Computed values

- orthorhombic MgMnInS<sub>4</sub> (Imma): DFT-r2SCAN calculated bandgap 0.0 eV
- WTeO6 (Fm-3m): DFT-HSE06 calculated bandgap 3.3 eV
- rhombohedral LaYSb<sub>2</sub> (R-3m): r²SCAN+rVV10 calculated bandgap 0.0 eV
- cubic FeCoAs (F-43m): DFT-HSE06 calculated bandgap 0.0 eV
- monoclinic Pb(SeH)Br (C2/m): DFT-HSE06 calculated bandgap 2.4 eV
- trigonal Sr<sub>3</sub>RhRu<sub>2</sub>O<sub>9</sub> (P-3m1): DFT-HSE06 calculated bandgap 0.0 eV
- rhombohedral Sc<sub>2</sub>N (R-3m): DFT-HSE06 calculated bandgap 0.0 eV
- orthorhombic La<sub>3</sub>Fe<sub>3</sub>Ga (Cmcm): DFT-r2SCAN calculated bandgap 0.0 eV
- monoclinic Rb<sub>2</sub>UO<sub>2</sub>I<sub>4</sub> (C2/m): DFT-HSE06 calculated bandgap 2.5 eV
- K2AgCu3F12 (Cm): DFT-HSE06 calculated bandgap 0.0 eV
- TlCuTcF6 (P312): DFT-HSE06 calculated bandgap 1.9 eV
- cubic LaAlO3 (Pm-3m): DFT-HSE06 calculated bandgap 4.9 eV [observed: LaAlO3 (perovskite): band gap = 5.6 eV (d-state bandgap)]
- orthorhombic CaGeF<sub>4</sub> (Amm2): DFT-r2SCAN calculated bandgap 4.3 eV
- rhombohedral La<sub>2</sub>MgSiO<sub>6</sub> (R-3): DFT-HSE06 calculated bandgap 5.4 eV
- orthorhombic Ca<sub>2</sub>Ag<sub>3</sub>Al<sub>5</sub> (Ibam): DFT-r2SCAN calculated bandgap 0.0 eV
- tetragonal Pb<sub>4</sub>GeS<sub>5</sub> (I4): DFT-HSE06 calculated bandgap 1.0 eV
- monoclinic Sr<sub>6</sub>AsN<sub>2</sub>Cl<sub>3</sub> (C2/m): DFT-HSE06 calculated bandgap 2.5 eV
- orthorhombic KPbVO<sub>4</sub> (Pnma): DFT-r2SCAN calculated bandgap 3.6 eV
- Ti6V2Mo (P-1): DFT-r2SCAN calculated bandgap 0.0 eV
- orthorhombic Er<sub>2</sub>Nb<sub>3</sub>Ge<sub>4</sub> (Pnma): DFT-r2SCAN (remark: 4f levels left out) calculated bandgap 0.0 eV
- trigonal KAl(SeO<sub>4</sub>)<sub>2</sub> (P-3): DFT-HSE06 calculated bandgap 5.8 eV
- tetragonal Ag<sub>2</sub>MgSnSe<sub>4</sub> (I-42m): DFT-HSE06 calculated bandgap 1.0 eV
- monoclinic LiFeMoO<sub>4</sub>Cl (P2<sub>1</sub>/m): DFT-HSE06 calculated bandgap 2.9 eV
- tetragonal Sr<sub>3</sub>Ga<sub>2</sub>O<sub>6</sub> (I4/mmm): DFT-HSE06 calculated bandgap 2.9 eV
- rhombohedral Sn<sub>3</sub>W(PO<sub>4</sub>)<sub>6</sub> (R3): DFT-HSE06 calculated bandgap 4.2 eV
- monoclinic KCoMn<sub>2</sub>Br<sub>8</sub> (P2/m): DFT-HSE06 calculated bandgap 0.0 eV
- tetragonal CdGa<sub>2</sub>Po<sub>4</sub> (I-4): DFT-HSE06 calculated bandgap 0.7 eV
- monoclinic Tl<sub>3</sub>BiS<sub>3</sub> (P2<sub>1</sub>/m): DFT-HSE06 calculated bandgap 1.1 eV
- monoclinic BaNd<sub>2</sub>BeO<sub>5</sub> (P2<sub>1</sub>/c): DFT-HSE06 (remark: 4f levels left out) calculated bandgap 5.4 eV
- Tl(NO3)3·3H2O (R-3): r²SCAN+rVV10 calculated bandgap 2.9 eV
- LaTiTaO6 (Pna21): DFT-HSE06 calculated bandgap 4.6 eV
- rhombohedral Tl<sub>2</sub>PbP<sub>2</sub>O<sub>7</sub> (R32): DFT-HSE06 calculated bandgap 3.6 eV